nickel disilicide (NiSi₂), open step edge parallel to [112̄] between (111) terraces, fluorite structure, unreconstructed, terrace ending in a whole Si-Ni-Si layer, one layer high, from the vicinal (021) surface with terraces 3.8 Å wide, third lowest-energy edge termination in PBEsol at midway chemical potentials, whose least coordinated atom is Si with 4 neighbours, stoichiometric
functional: r²SCAN+rVV10 on rescaled PBEsol geometries
remark: such dipoles came out smaller than the few measured ones
step dipole moment per repeat unit (positive when it reduces the work function): -0.285 D